Compound  Symmetry  System  Theory  Remark  Result
ordered CdSe₀.₅Te₀.₅  P3m1  -1.6% biaxial strain parallel to (0001)  PET-OMat-S (machine-learned potential)  without LO-TO splitting  highest phonon wavenumber at q = 0 (without LO–TO splitting) 165 cm^-1
Sc₂AlGa₃N₆  Cm  -  HSEsol  -  calculated minimum vertical band gap 3.084 eV